Simulation summary

When a C atom (in C6H16HfN2; bonded to 3 H and N; one of 2 alike) of the adsorbed product of the step O-H* + O-Hf(NEtMe)3* → (O)2Hf(NEtMe)2* + HNEtMe (earlier: Hf(NEtMe)4 binds at O-H and loses NEtMe as HNEtMe) on amorphous SiO₂ with 4.1 OH groups/nm² (coverage 0.69 per nm²) is calculated with r2SCAN on r2SCAN+rVV10 geometries (remark: one small patch, and a learned potential made the glass; the surface is metastable, as it has a lower form; the product may have lower forms), the Bader charge on C in the ground state is 0.39 e, the final-state Bader charge of C, including the core-hole charge is -0.75 e, the adsorbate's uptake of Bader electrons in response to core ionisation (overstates the charge transfer) is 0.09 and the peak-to-peak variation of the initial-state carbon 1s shift among like atoms is 0.17 eV.